Computed values

Q: What does DFT (PBE) give for ordered Sn0.2Si0.8 [Cm, monoclinic] (-0.5% biaxial strain in the (010) plane)?
A: The longest distance from Sn to its first shell of neighbours is 2.609 Å and the strain normal to the (010) plane is 0.253 %.

Q: What does DFT (PBEsol) give for yavapaiite-type BaSnP2O8 (+1.6% uniaxial strain along [001])?
A: The longest distance from Sn to its first shell of neighbours is 2.065 Å and the mean transverse strain is -0.300 %.

Task: estimate the DFT (PBEsol) result for Ag6GaSn [Pmm2] (+1.5% biaxial strain in the (001) plane).
Answer: longest distance from Sn to its first shell of neighbours 2.969 Å and strain normal to the (001) plane -1.625 %

Task: estimate the DFT (r2SCAN) result for ordered Sn0.25Si0.75O2 [C2/m, monoclinic] (-1% biaxial strain in the (010) plane).
Answer: longest distance from Sn to its first shell of neighbours 2.016 Å and strain normal to the (010) plane 0.596 %